Calculated properties

At the r2SCAN+D3(BJ)-ATM level, In3AlSbAs3 in R3m shows a hole effective mass (harmonic mean over directions) of 0.079 m₀.
According to mTASK, Cs₂O₂S₂W in No. 15 (remark: doubtful) has a hole effective mass (harmonic mean over directions) of 3.181 m₀.